crystal & space group & system & functional & result \\
\hline
Al$_2$NP (11-20) & R3m & 5.2 Å thick film & MACE-MPA-0 (machine-learned potential) & surface energy 0.8 J/m2 \\
CaHfIr & P4/nmm & - & DFT-HSE06 & density of states within about 0.2 eV of the Fermi level 0.863 states/eV per atom \\
LuNiAl$_2$ & Cmcm & - & DFT-r2SCAN & volume 17 Å³/atom \\
Hf$_5$Mn$_4$Ru (110) & P4/mmm & 8.9 Å thick film & DFT-PBEsol & net magnetic moment 0.6 μB/atom \\